[DFT-r2SCAN] CuAlTe2 (I-42d, #122): computed smallest valence-to-conduction band separation at the same k-point = 1.65 eV; vs measured: band gap = 2.06 eV (approximate)
[DFT-HSE06] Cs3TmS3 (C2/m, #12) (remark: 4f levels left out): computed smallest valence-to-conduction band separation at the same k-point = 3.47 eV, computed fundamental gap including spin–orbit effects = 3.47 eV
[DFT-HSE06] CaSn4Te5 (Immm): computed smallest valence-to-conduction band separation at the same k-point = 0.68 eV
[DFT-HSE06] Cu2CdSiTeS3 (Pmn21): computed smallest valence-to-conduction band separation at the same k-point = 1.72 eV
[DFT-HSE06] Ca2YNbO6 (P2_1/c, #14): computed smallest valence-to-conduction band separation at the same k-point = 5.11 eV
[DFT-HSE06] Fe2GeO4 (Fd-3m): computed smallest valence-to-conduction band separation at the same k-point = 2.45 eV; vs measured: optical gap = 2.3 eV (spinel, single crystal, approximate, optical absorption edge)
[r²SCAN+U] Ag2CuP4O12 (C2/c, #15): computed smallest valence-to-conduction band separation at the same k-point = 1.46 eV
[r²SCANh] YSbTe (Pnma, #62): computed smallest valence-to-conduction band separation at the same k-point = 1.17 eV, crystallographic density Dx = 6.59 g cm⁻³, decomposition energy (negative if stable) = 35 meV atom⁻¹
[r²SCAN+rVV10] CuMg2InSe4 (Pmn2_1, #31): computed smallest valence-to-conduction band separation at the same k-point = 1.14 eV
[DFT-HSE06] dolomite-type SrSn(BO3)2: computed smallest valence-to-conduction band separation at the same k-point = 6.33 eV, computed fundamental gap including spin–orbit effects = 5.80 eV, crystallographic density Dx = 4.51 g cm⁻³, decomposition energy (negative if stable) = -15 meV atom⁻¹
[DFT-HSE06] CuBe2GaS4 (I-42m, #121): computed smallest valence-to-conduction band separation at the same k-point = 3.57 eV
[DFT-HSE06] Dion–Jacobson layered perovskite RbCa2Nb3O10: computed smallest valence-to-conduction band separation at the same k-point = 3.60 eV, crystallographic density Dx = 4.38 g cm⁻³, decomposition energy (negative if stable) = 40 meV atom⁻¹